First-principles data

[BEEF-vdW on rescaled rev-vdW-DF2 geometries] subsurface interstitial F under the Si-terminated ZrSi2(021) surface, axes c < a < b, 1.6 F atoms/nm², most stable site 2.58 to 5.16 Å deep (remark: the same calculation in rev-vdW-DF2 missed its lab check on pure metals): fluorine incorporation energy for μ_F = E(HF) − ½ E(H2) (gas-phase references, negative if exothermic) = 1.66 eV, relative energy (on-surface fluorine taken as zero) = 3.05 eV
[r²SCAN+rVV10 on rescaled rev-vdW-DF2 geometries] subsurface interstitial B in stepped Ir(211), 1.4 boron atoms per nm², in the most stable of the sites lying 2.15 to 4.3 Å under the surface (remark: the same calculation in rev-vdW-DF2 missed its lab check on pure metals): solution energy of boron with respect to gaseous BH3 less 3/2 H2 (exothermic negative) = -0.19 eV, relative energy (on-surface boron taken as zero) = 2.09 eV
[r²SCAN+rVV10 on rescaled rev-vdW-DF2 geometries] H_i in the subsurface of the TiN(100) face, 1.4 H nm⁻², minimum-energy subsurface site no deeper than 2.15 Å (remark: the same calculation in rev-vdW-DF2 missed its lab check on pure metals): absorption energy per H atom with respect to H2 gas (negative when exothermic) = 2.14 eV
[r²SCAN+rVV10 on rescaled rev-vdW-DF2 geometries] P absorbed interstitially beneath the Si/Ti mixed-terminated (131) surface of C54-type TiSi2, axes a < b < c, 1.4 P atoms/nm², most stable site at most 2.15 Å below the surface (remark: the same calculation in rev-vdW-DF2 missed its lab check on pure metals; a host atom moved far off its site; metastable, as a structure with a displaced host atom lies over 1 eV lower): solution energy of phosphorus with respect to gaseous PH3 less 3/2 H2 (exothermic negative) = 2.37 eV, relative energy (on-surface phosphorus taken as zero) = 4.12 eV
[rev-vdW-DF2] interstitial boron impurity just beneath the (100) face of tungsten, 1.2 boron atoms per nm², in the most stable of the sites lying 2.15 to 4.3 Å under the surface (remark: this method missed its lab check on pure metals): solution energy of boron with respect to gaseous BH3 less 3/2 H2 (exothermic negative) = 0.74 eV, relative energy (on-surface boron taken as zero) = 3.22 eV
[r²SCAN+rVV10 on rescaled rev-vdW-DF2 geometries] subsurface interstitial S under the Si-terminated NiSi2(111) surface, 2.0 S atoms/nm², most stable site up to 2.58 Å deep (remark: the same calculation in rev-vdW-DF2 missed its lab check on pure metals; a host atom moved far off its site; metastable, as a structure with a displaced host atom lies lower): sulfur absorption energy from H2S gas with release of H2 gas (positive = endothermic) = 3.50 eV, relative energy (on-surface sulfur taken as zero) = 4.46 eV
[rev-vdW-DF2] interstitial hydrogen impurity just beneath the (111) face of molybdenum, 1.9 H nm⁻², minimum-energy subsurface site no deeper than 2.15 Å (remark: this method missed its lab check on pure metals): absorption energy per H atom with respect to H2 gas (negative when exothermic) = 0.50 eV, relative energy (on-surface hydrogen taken as zero) = 1.09 eV
[rev-vdW-DF2] subsurface P_i in WSi2(112) (tetragonal, Si termination), 1.2 P nm⁻², minimum-energy subsurface site no deeper than 2.15 Å (remark: this method missed its lab check on pure metals; a host atom moved far off its site; metastable, as a structure with a displaced host atom lies over 1 eV lower): solution energy of phosphorus with respect to gaseous PH3 less 3/2 H2 (exothermic negative) = 3.32 eV, relative energy (on-surface phosphorus taken as zero) = 4.41 eV
[rev-vdW-DF2] subsurface interstitial F under the Ru/Si-terminated CsCl-type RuSi(110) surface, 1.4 F nm⁻², minimum-energy subsurface site no deeper than 2.15 Å (remark: this method missed its lab check on pure metals; a host atom moved far off its site; metastable, as a structure with a displaced host atom lies lower): fluorine incorporation energy for μ_F = E(HF) − ½ E(H2) (gas-phase references, negative if exothermic) = 4.19 eV, relative energy (on-surface fluorine taken as zero) = 5.09 eV
[BEEF-vdW on rescaled rev-vdW-DF2 geometries] subsurface interstitial P under the Pt(111) surface, 2.1 P atoms/nm², most stable site up to 2.15 Å deep (remark: the same calculation in rev-vdW-DF2 missed its lab check on pure metals): solution energy of phosphorus with respect to gaseous PH3 less 3/2 H2 (exothermic negative) = -1.44 eV, relative energy (on-surface phosphorus taken as zero) = 0.77 eV